## Pb3Cd2Se5 (R-3m, #166), +2% uniaxial strain along [11-20]
SevenNet-0 (machine-learned potential) results
volume per atom: 27.5 Å^3/atom

## CdBi2S4 (R-3m, #166), +0.75% uniaxial strain along [1-100]
MACE-MPA-0+D3(BJ) (machine-learned potential) results
volume per atom: 24.2 Å^3/atom

## Ru4IrCo (P3m1, #156), -0.8% uniaxial strain along [11-20]
vdW-DF2 results
electronic DOS in a window of about ±0.2 eV centered on the Fermi energy: 0.911 states/eV per atom
spin polarisation near the Fermi level: -3.12 %
maximum local spin moment: 1.260 μB

## Fe6CoSi (P4/mmm, #123), +1.5% biaxial strain in the (110) plane, other dimensions held
PBEsol results
⟨d_NN⟩: 2.433 Å
shortest Si–X distance (X in the first shell): 2.436 Å
maximum first-shell Si–neighbour separation r_max: 2.436 Å

## Nb2CrRu (Fm-3m, #225)
rSCAN results
remark: doubtful
Fermi velocity averaged over the Fermi surface: 3.839 10⁵ m/s

## SrMoO3 (Imma, #74), +2.25% shear strain between [100] and [001]
HSE06 results
remark: doubtful
calculated E_gap: 0.00 eV

## Sr2Ca2Bi2Se (I4/mmm), at 1 GPa
r2SCAN results
calculated minimum direct energy gap: 1.007 eV

## Hf2MnIr2NiAl2 (P-4m2, #115)
LDA results
electronic DOS in a window of about ±0.2 eV centered on the Fermi energy: 0.526 states/eV per atom

## CuAl3P2S2 (P-4m2, #115), on the lattice of CuAl3P2Se2
HSE06 results
B_0: 58 GPa

## In2Al5P7 (R3m, #160)
HSE06 results
volume per atom: 21.9 Å^3/atom

## GdTe2 (P4/nmm), +1% uniaxial strain along [001]
HSE06 results
magnetization M: 2.33 μB/atom

## ordered In0.5Ga0.5As (R-3m, #166), +1.5% biaxial strain in the (11-20) plane
CHGNet 0.3.0 (machine-learned potential) results
strain-induced change in total energy: -7.243 meV per atom
mean in-plane stress σ_∥ (positive = tensile): 0.130 GPa

## TaMo2 (Fd-3m, #227)
PBEsol results
formation enthalpy: 0.05 eV per atom

## Ga4BP4Sb (R3m, #160)
MACE-MPA-0 (machine-learned potential) results
volume per atom: 20.4 Å^3/atom

## LaNi (Cmcm, #63)
PBEsol+DMFT results
highest long-lived on-site d-electron moment in the paramagnetic (PM) phase: 0.041 μB
largest instantaneous d-electron local moment: 1.008 μB
quasiparticle mass renormalization: 1.131

## CaSnCd2O4 (Aem2, #39)
HSE06 results
remark: doubtful: it includes the strain energy of another functional's geometry
energy relative to the Pmm2 ordering: -7.020 meV per atom

## TiZrVTe6 (Cm), +0.8% biaxial strain in the (001) plane
r2SCAN+rVV10 results
maximum first-shell Zr–neighbour separation r_max: 2.910 Å
strain component in the direction normal to (001): -0.359 %

## V2CoIn (Immm, #71)
r2SCAN results
electronic DOS in a window of about ±0.2 eV centered on the Fermi energy: 1.017 states/eV per atom
Fermi velocity averaged over the Fermi surface: 2.312 10⁵ m/s

## TiTaMo4 (F-43m, #216)
SevenNet-0 (machine-learned potential) results
modulus of rigidity (Hill average): 25.88 GPa
E_Hill: 74.26 GPa
second-order elastic constant C11: 215.1 GPa
second-order elastic constant C12: 176.7 GPa
second-order elastic constant C44: 31.65 GPa
Poisson's ratio (Voigt–Reuss–Hill average): 0.435

## Sr2HfSnSe6 (P4mm, #99)
r2SCAN results
electronic DOS in a window of about ±0.2 eV centered on the Fermi energy: 0.382 states/eV per atom

## Hg2InGa4 (C2/m)
PET-MAD-S 1.6 (machine-learned potential) results
remark: without LO-TO splitting
maximum zone-center phonon frequency (no LO-TO splitting): 201 cm^-1

## MgCdZn2O4 (Pm), -1% biaxial strain in the (010) plane
MACE-MPA-0 (machine-learned potential) results
strain-induced change in total energy: 1.265 meV per atom
mean in-plane stress σ_∥ (positive = tensile): -1.493 GPa

## C4O2S4 (P2_1/c, #14)
r2SCAN+D3(BJ) results
harmonic mean of the directional hole effective masses: 3.324 m₀

## TiWCN (R3m)
PBEsol results
electronic DOS in a window of about ±0.2 eV centered on the Fermi energy: 0.334 states/eV per atom
Fermi velocity averaged over the Fermi surface: 6.307 10⁵ m/s

## MnAu6Cd (C2/m, #12)
PBEsol results
electronic DOS in a window of about ±0.2 eV centered on the Fermi energy: 0.375 states/eV per atom
spin polarisation near the Fermi level: -21.44 %
maximum local spin moment: 3.994 μB

## BiSF (P4/nmm, #129)
LDA results
second-order elastic constant C33: 180.6 GPa
second-order elastic constant C44: 0.92 GPa
Poisson's ratio (Voigt–Reuss–Hill average): 0.422

## AgIn4 (R-3m)
HSE06 results
calculated E_gap: 0.00 eV

## Sn4Ge2Se3Te3 (P2/m, #10), +1% biaxial strain in the (001) plane
SCAN results
calculated E_gap: 0.00 eV

## In2Pb (Fm-3m)
rSCAN results
remark: doubtful
electronic DOS in a window of about ±0.2 eV centered on the Fermi energy: 0.264 states/eV per atom

## Ni2AgCu2Al5 (C2/m, #12), -1.2% biaxial strain in the (010) plane
r2SCAN results
electronic DOS in a window of about ±0.2 eV centered on the Fermi energy: 0.262 states/eV per atom
mean in-plane stress σ_∥ (positive = tensile): -3.283 GPa

## Ti2PtSiGe (I4/m, #87)
r2SCAN results
formation enthalpy: -0.81 eV per atom

## CBrAs (R3m, #160)
HSE06+D3 results
calculated minimum direct energy gap: 4.120 eV
harmonic mean of the directional hole effective masses: 1.333 m₀